Computed values

Within r2SCAN, AgBe₂AlS₄ (silver beryllium aluminum sulfide) in R3m is found to have a net magnetization of 0.0 μB/atom.

Within r²SCAN+rVV10, Li₂SeCl₆ in P1 is found to have a net magnetization of 0.0 μB/atom.

BiSeBr in Pnma was studied in r²SCAN+rVV10, where its net magnetization equals 0.0 μB/atom.

KTa₃S₆ (potassium tantalum sulfide) in P-62m was studied in vdW-DF-cx, where its net magnetization equals 0.0 μB/atom.

the Sc-Hf-Ni-Ir compound ScHfNiIr₅ in P4/mmm was studied in r2SCAN, where its net magnetization equals 0.0 μB/atom.

NaTlSe₂ (sodium thallium selenide) in I-42d was studied in r2SCAN, where its net magnetization equals 0.0 μB/atom.

the Th-Pd-In compound ThPdIn in P-62m was studied in r2SCAN, where its net magnetization equals 0.0 μB/atom.

Within r2SCAN, Sn₃(PO₄)F₃ in R3 is found to have a net magnetization of 0.0 μB/atom.